According to r²SCAN+U, BaMn(PO4)2 (space group C2/m) has a 5p orbital population per Ba atom (occupied states) of 6.0, a normalized first moment of the occupied Ba 5p projected density of states about the VBM of -10.13 eV, a 3d orbital population per Mn atom (occupied states) of 4.7, a normalized first moment of the occupied Mn 3d projected density of states about the VBM of -4.21 eV, a 3p orbital population per P atom (occupied states) of 1.0 and a normalized first moment of the occupied P 3p projected density of states about the VBM of -4.97 eV.
At the r²SCAN level, RhPt₂Zn₃ (space group P4/mmm) shows a 4d orbital population per Rh atom (occupied states) of 8.8, a DOS-weighted average of E − E_F over occupied Rh 4d states of -2.15 eV, a 5d orbital population per Pt atom (occupied states) of 9.3, a DOS-weighted average of E − E_F over occupied Pt 5d states of -3.53 eV, a 3d orbital population per Zn atom (occupied states) of 10 and a DOS-weighted average of E − E_F over occupied Zn 3d states of -7.28 eV.
At the r²SCAN level, CdZnSi2P4 (space group I-4) shows a 4d orbital population per Cd atom (occupied states) of 10, a normalized first moment of the occupied Cd 4d projected density of states about the VBM of -8.21 eV, a 3d orbital population per Zn atom (occupied states) of 10, a normalized first moment of the occupied Zn 3d projected density of states about the VBM of -6.69 eV, a 3p orbital population per Si atom (occupied states) of 2.4 and a 3p orbital population per P atom (occupied states) of 4.1.
At the r²SCAN level, Y₂RhGe₂ (space group C2/m) shows a 4p orbital population per Ge atom (occupied states) of 3.0 and a DOS-weighted average of E − E_F over occupied Ge 4p states of -2.89 eV.
At the r²SCAN level, SrLaPt₂ (space group P2₁/m) shows a 5d orbital population per La atom (occupied states) of 2.1, a DOS-weighted average of E − E_F over occupied La 5d states of -2.97 eV, a 4f orbital population per La atom (occupied states) of 0.2, a DOS-weighted average of E − E_F over occupied La 4f states of -2.57 eV, a 5d orbital population per Pt atom (occupied states) of 9.2 and a DOS-weighted average of E − E_F over occupied Pt 5d states of -3.11 eV.
At the r²SCAN level, MgCuAl (space group Amm2) shows a 3d orbital population per Cu atom (occupied states) of 9.8, a DOS-weighted average of E − E_F over occupied Cu 3d states of -3.56 eV, a 3p orbital population per Al atom (occupied states) of 3.0 and a DOS-weighted average of E − E_F over occupied Al 3p states of -3.70 eV.
According to r²SCAN, Mn₂PtZn (space group F-43m) has a 3d orbital population per Mn atom (occupied states) of 5.6, a DOS-weighted average of E − E_F over occupied Mn 3d states of -3.41 eV, a 5d orbital population per Pt atom (occupied states) of 9.2, a DOS-weighted average of E − E_F over occupied Pt 5d states of -3.74 eV, a 3d orbital population per Zn atom (occupied states) of 10 and a DOS-weighted average of E − E_F over occupied Zn 3d states of -7.51 eV.
At the r²SCAN+U level, Fe₁₁Ga₁₃O₃₂ (space group P-1) shows a 3d orbital population per Fe atom (occupied states) of 6.0, a normalized first moment of the occupied Fe 3d projected density of states about the VBM of -4.45 eV, a 4s orbital population per Ga atom (occupied states) of 0.5, a normalized first moment of the occupied Ga 4s projected density of states about the VBM of -7.79 eV, a 4p orbital population per Ga atom (occupied states) of 0.7 and a normalized first moment of the occupied Ga 4p projected density of states about the VBM of -5.77 eV.